DFT results

r²SCAN+D3(BJ) gives SbAsSe4 (Cm) a formation energy per atom of -0.15 eV per atom.
MACE-MPA-0 (machine-learned potential) gives Mo4V3 (I4/mmm, tetragonal) a formation energy per atom of -0.13 eV per atom.
DFT-LDA predicts that CdTa2Br6 (C2/m, monoclinic) (remark: doubtful: it includes the strain energy of another functional's geometry) has a formation energy per atom of -1.16 eV per atom.
GGA-PBEsol predicts that InRbCsBr5 (Pmmm, orthorhombic) has a formation energy per atom of -1.47 eV per atom.
MACE-MPA-0 (machine-learned potential) gives SrNbO3 (R-3c) a formation energy per atom of -2.92 eV per atom.
r²SCAN predicts that W3Ta5 (P4/mmm, tetragonal) has a formation energy per atom of -0.08 eV per atom.
BEEF-vdW predicts that CrCoO4 (Cmcm, orthorhombic) (remark: doubtful: it includes the strain energy of another functional's geometry) has a formation energy per atom of -1.43 eV per atom.
vdW-DF2 predicts that Al6NiRh3 (P3m1, trigonal) (remark: doubtful: it includes the strain energy of another functional's geometry) has a formation energy per atom of -0.77 eV per atom.
GGA-PBEsol predicts that Ti4N5 (I4/m, tetragonal) has a formation energy per atom of -1.66 eV per atom.
HSE gives Al5CoIr4 (P4/mmm, tetragonal) (remark: doubtful: it includes the strain energy of another functional's geometry) a formation energy per atom of -1.06 eV per atom.
r²SCAN gives ordered Mg0.8Zn0.2In (P4/mmm, tetragonal) a formation energy per atom of -0.08 eV per atom.
rev-vdW-DF2 predicts that In2Te4S (C2/m) has a formation energy per atom of -0.13 eV per atom.
PET-OMat-S (machine-learned potential) gives Cd2Ag3CuI8 (C2, monoclinic) a formation energy per atom of -0.52 eV per atom.
GGA-PBEsol gives NiPt2Ir2 (C2/m, monoclinic) a formation energy per atom of 0.07 eV per atom.
PET-MAD-S 1.6+D3(BJ) (machine-learned potential) predicts that Sn3GeS4Se4 (P222, orthorhombic) has a formation energy per atom of -0.35 eV per atom.
r²SCAN gives Fe3CrNb2 (P6_3/mmc, hexagonal) (remark: doubtful) a formation energy per atom of 0.04 eV per atom.
MACE-MPA-0 (machine-learned potential) predicts that Ni2YSb2 (P4/nmm, tetragonal) has a formation energy per atom of -0.57 eV per atom.
r²SCAN gives Ca5Mg (P4/mmm) a formation energy per atom of -0.02 eV per atom.
SOGGA11 predicts that Hg2Ge2PAs3 (C2) has a formation energy per atom of 0.08 eV per atom.
GGA-PBEsol predicts that CaPdSn2 (Cmcm) has a formation energy per atom of -0.72 eV per atom.
r²SCAN+D3(BJ) gives a sheet of TlCl2Br (Cm) (1 layer) a formation energy per atom of -0.83 eV per atom.
DFT-LDA gives In2Au6Pd (C2/m, monoclinic) (remark: doubtful: it includes the strain energy of another functional's geometry) a formation energy per atom of -0.17 eV per atom.
DFT-LDA gives Cu2ScSi (Cmcm, orthorhombic) (remark: doubtful: it includes the strain energy of another functional's geometry) a formation energy per atom of -0.49 eV per atom.
r²SCAN predicts that VNaF4 (P2_1/c, monoclinic) has a formation energy per atom of -3.23 eV per atom.
rVV10 predicts that a nanosheet of Mn3VTe8 (R-3m, rhombohedral) (1 monolayer) has a formation energy per atom of -0.06 eV per atom.
r²SCAN+D3(BJ)-ATM+SOC predicts that V2Ti5HfN4 (Pm, monoclinic) has a formation energy per atom of -1.35 eV per atom.
MACE-MPA-0 (machine-learned potential) gives CoRhMg2Sb2 (Ibam, orthorhombic) a formation energy per atom of -0.39 eV per atom.
SevenNet-0+D3(BJ) (machine-learned potential) predicts that Cu2GeSeS2 (Cc, monoclinic) has a formation energy per atom of -0.32 eV per atom.
GGA-PBEsol gives LuSbO4 (P4/nbm, tetragonal) a formation energy per atom of -2.43 eV per atom.
TM gives VMgO3 (Cmcm, orthorhombic) a formation energy per atom of -2.59 eV per atom.
RPA@r²SCAN gives Zr5Al (P-62m) a formation energy per atom of -0.14 eV per atom.
DFT-LDA gives ZrNbFe2P2 (Pmn21) a formation energy per atom of -1.16 eV per atom.